r²SCAN ΔSCF on r²SCAN+rVV10 geometries run on SiO2 (amorphous, dried, strained and exposed Si, free OH: 1.4/nm²), C atom (bonded to 2 C and N) of intact adsorbed aniline, coverage = 0.69/nm2 (remark: not checked against measurements; one small patch, and a learned potential made the glass; the surface is metastable, as it has a lower form) finished: C 1s binding energy minus that of C attached to N and 2 C in gas-phase C₆H₅NH₂ = 0.79 eV, initial-state part of the C 1s shift (relative to C bonded to N and 2 C in gaseous aniline) = 1.62 eV, final-state (screening) part of the C 1s shift (relative to C bonded to N and 2 C in gaseous aniline) = -0.83 eV
r²SCAN ΔSCF on r²SCAN+rVV10 geometries run on a-HfO2 (6.7 OH/nm²), C atom (bonded to 3 H and Al; 0.2 Å below the adsorbate-free surface's top heavy atom) of intact adsorbed AlMe2(OiPr), coverage = 0.84/nm2 (remark: not checked against measurements; one small patch, and a learned potential made the glass) finished: C 1s binding energy shift relative to C bonded to 3 H and Al in gas-phase AlMe2(OiPr) = -1.78 eV, initial-state part of the C 1s shift (relative to C bonded to 3 H and Al in gaseous AlMe2(OiPr)) = -0.53 eV, final-state (screening) part of the C 1s shift (relative to C bonded to 3 H and Al in gaseous AlMe2(OiPr)) = -1.25 eV